First-principles data

PET-OMat-S (machine-learned potential) predicts that the (100) facet of triclinic RbCl3 (rubidium chloride) (space group P-1, no. 2) (11.0 Å film) has a surface energy of 0.05 J/m². BEEF-vdW predicts that the (001) facet of monoclinic MgFeF4 (magnesium iron fluoride) (space group C2/c, no. 15) (5.3 Å film) (remark: doubtful: it includes the strain energy of another functional's geometry) has a surface energy of 0.58 J/m². r2SCAN gives the (11-20) surface of MgCd3Se3Te (space group P3m1) (10.9 Å film) a surface energy of 0.31 J/m². PET-OMAD-S (machine-learned potential) predicts that the (10-11) surface of ScHf2Zr4 (space group R-3m) (8.2 Å film) has a surface energy of 1.62 J/m². vdW-DF-cx gives the (100) facet of monoclinic CSi7 (space group C2/m, no. 12) (11.2 Å film) (remark: doubtful: it includes the strain energy of another functional's geometry) a surface energy of -0.38 J/m². SevenNet-0 (machine-learned potential) gives the (100) facet of tetragonal Ga5PAs2Sb2 (space group I-4m2, no. 119) (8.2 Å film) a surface energy of 0.44 J/m². SevenNet-0 (machine-learned potential) predicts that the (010) surface of RuCuO4 (space group P21/c) (8.7 Å film) has a surface energy of 0.45 J/m². PET-OMat-S (machine-learned potential) gives the (110) surface of Fe3Pt2Ni (space group P4/mmm) (11.2 Å film) a surface energy of 2.16 J/m².